First-principles data

PBE predicts that the (10-10) surface of 1T-RhTe2 (space group P-3m1) (16.9 Å film) (remark: doubtful: it includes the strain energy of another functional's geometry) has an E_surf of 0.6 J m-2.
r2SCAN gives the (010) surface of HfTiS4 (space group Pc) (18.6 Å film) an E_surf of 0.9 J m-2.
r2SCAN gives the (100) surface plane of tetragonal InBiGaAlSb₄ (space group I4̄, No. 82) (film thickness 6.4 Å) (remark: doubtful: it includes the strain energy of another functional's geometry) an E_surf of 0.3 J m-2.
WC gives the (112̄0) surface plane of trigonal GaAl₂P₃ (space group P3m1, No. 156) (film thickness 7.8 Å) (remark: doubtful: it includes the strain energy of another functional's geometry) an E_surf of 0.9 J m-2.
r2SCAN predicts that the (010) surface of TiTaAl4 (space group Amm2) (3.9 Å film) (remark: doubtful: it includes the strain energy of another functional's geometry) has an E_surf of 2.0 J m-2.
MACE-MPA-0 (machine-learned potential) gives the (100) surface plane of MnP-type zirconium monotelluride (film thickness 3.7 Å) an E_surf of 1.1 J m-2.
PBE predicts that the (010) surface of Ni2GeSi (space group Pmn21) (16.0 Å film) has an E_surf of 1.6 J m-2.
PBE predicts that the (001) surface of B20 RuGe (space group P213) (7.2 Å film) (remark: doubtful: it includes the strain energy of another functional's geometry) has an E_surf of 1.6 J m-2.
PBEsol predicts that the (010) surface plane of monoclinic TiPdSi₂ (space group P2₁/m, No. 11) (film thickness 3.5 Å) has an E_surf of 1.6 J m-2.
Stillinger-Weber (force field) gives the (100) surface plane of orthorhombic Cd₃SeS₂ (space group Imm2, No. 44) (film thickness 10.4 Å) an E_surf of 0.9 J m-2.
PBEsol predicts that the (100) surface plane of tetragonal Ge₃C (space group P4̄m2, No. 115) (film thickness 12.7 Å) has an E_surf of 0.7 J m-2.
PBEsol gives the (11-20) surface of NiTeSe (space group P3m1) (3.7 Å film) an E_surf of 0.5 J m-2.
PBEsol predicts that the (112̄0) surface plane of rhombohedral RuIr (space group R3̄m, No. 166) (film thickness 4.0 Å) has an E_surf of 3.3 J m-2.
optB88-vdW gives the (110) surface plane of cubic gallium arsenide (film thickness 16.3 Å) (remark: doubtful: it includes the strain energy of another functional's geometry) an E_surf of 0.7 J m-2. Experimentally, it has a surface energy of 0.86 J/m² (zinc-blende, (110) face).
LDA predicts that the (112̄0) surface plane of hexagonal NaNbSeS (space group P6̄m2, No. 187) (film thickness 5.1 Å) has an E_surf of 1.3 J m-2.
LDA gives the (001) surface plane of orthorhombic WMo₂Si₆ (space group C222, No. 21) (film thickness 13.2 Å) (remark: doubtful: it includes the strain energy of another functional's geometry) an E_surf of 2.4 J m-2.